DFT results

Cd2 Eu1 Sb2 [P-3m1, trigonal] by r²SCAN -> DOS within ~0.2 eV of E$_F$ 0.205 states/eV per atom, spin polarization near the Fermi level 90.60 %, largest on-site spin moment 6.958 μB
Gd1 Pt2 Si2 [P4/nmm, tetragonal], (100)-oriented surface, 8.3 Å thick film by HSE06 -> DOS within ~0.2 eV of E$_F$ 0.208 states/eV per atom, spin polarization near the Fermi level 15.99 %, largest on-site spin moment 7.112 μB
Ba3Au [R-3m] by r²SCAN -> DOS within ~0.2 eV of E$_F$ 1.021 states/eV per atom, Fermi velocity averaged over the Fermi surface 2.761 10⁵ m/s
C1 Th1, (001)-cut slab, thickness ≈ 8 Å by HSE06 -> DOS within ~0.2 eV of E$_F$ 0.210 states/eV per atom
Au3 Ba1 Si1 [I4mm, tetragonal], (100)-oriented surface, 7.0 Å thick film by r²SCAN -> DOS within ~0.2 eV of E$_F$ 0.418 states/eV per atom
Sb1 Se2 [R-3m, rhombohedral], 2D form, 2L by r2SCAN+D3(BJ) -> DOS within ~0.2 eV of E$_F$ 0.643 states/eV per atom
Mg3 Zr2 [R-3m, rhombohedral] by v2-sregTM -> DOS within ~0.2 eV of E$_F$ 0.692 states/eV per atom
In1 Ir1 O4 [P2/c, monoclinic], (001)-oriented surface, 10.6 Å thick film by LDA (VWN) -> DOS within ~0.2 eV of E$_F$ 0.710 states/eV per atom
Ti2Pt2Pd [P4/mbm], (100) surface, 10.9 Å film by PBEsol -> DOS within ~0.2 eV of E$_F$ 1.058 states/eV per atom
VAu [P21/m], (100) surface, 10.9 Å film by r²SCAN -> DOS within ~0.2 eV of E$_F$ 0.787 states/eV per atom
Al2 Ni2 Ru3 Ti3 [Amm2, orthorhombic], (010)-oriented surface, 6.2 Å thick film by HSE06 -> DOS within ~0.2 eV of E$_F$ 0.518 states/eV per atom
In1 Zn1 Zr2 [Pmmm, orthorhombic], (110)-oriented surface, 9.9 Å thick film by LDA -> DOS within ~0.2 eV of E$_F$ 1.013 states/eV per atom
Ir3 Ni1 [P4/mmm, tetragonal] by r2SCAN+rVV10 -> DOS within ~0.2 eV of E$_F$ 0.952 states/eV per atom, Fermi velocity averaged over the Fermi surface 4.660 10⁵ m/s
Ga3 Ir2 Rh1 Zr3 [P-62m, hexagonal], (10-10)-oriented surface, 12.4 Å thick film by HSE06 -> DOS within ~0.2 eV of E$_F$ 0.432 states/eV per atom
N2 V1 Zr2 [C2/m, monoclinic], (110)-oriented surface, 8.2 Å thick film by HSE06 -> DOS within ~0.2 eV of E$_F$ 0.422 states/eV per atom
B1 Ru1 [Immm, orthorhombic], (010)-oriented surface, 12.3 Å thick film by r2SCAN+SOC -> DOS within ~0.2 eV of E$_F$ 0.455 states/eV per atom
Ag1 Co2 Sn4 [R-3m, rhombohedral], (10-11)-oriented surface, 10.7 Å thick film by LDA -> DOS within ~0.2 eV of E$_F$ 0.765 states/eV per atom
Cu3 Ga2 Y1 [P6$_3$/mmc, hexagonal], (10-10)-oriented surface, 3.5 Å thick film by HISS -> DOS within ~0.2 eV of E$_F$ 0.325 states/eV per atom
TaNb2Mo3 [Cmmm], (010) surface, 6.9 Å film by r2SCAN+rVV10 -> DOS within ~0.2 eV of E$_F$ 0.930 states/eV per atom
Al12 Ti1 [Im-3, cubic], (001)-oriented surface, 11.4 Å thick film by MS1 -> DOS within ~0.2 eV of E$_F$ 0.447 states/eV per atom
Ag1 As2 Ce1 [P4/nmm, tetragonal], (100)-oriented surface, 6.1 Å thick film by LDA -> DOS within ~0.2 eV of E$_F$ 1.896 states/eV per atom, spin polarization near the Fermi level 58.02 %, largest on-site spin moment 0.592 μB
NiAlNO [P4/nmm] by r²SCAN -> DOS within ~0.2 eV of E$_F$ 0.366 states/eV per atom, modulus of rigidity (Hill average) 48.42 GPa, modulus of elasticity (Hill average) 132.9 GPa, elastic stiffness coefficient c$_{11}$ 336.4 GPa, elastic stiffness coefficient c$_{12}$ 165.3 GPa, elastic stiffness coefficient c$_{13}$ 177.6 GPa
Al4 Cu1 Ru1, (100)-cut slab, thickness ≈ 12 Å by HSE06 (remark: doubtful) -> DOS within ~0.2 eV of E$_F$ 0.310 states/eV per atom
Au2 Pd1 Sb2 Sn2 [C2/m, monoclinic], (110)-oriented surface, 7.9 Å thick film by PBEsol -> DOS within ~0.2 eV of E$_F$ 0.382 states/eV per atom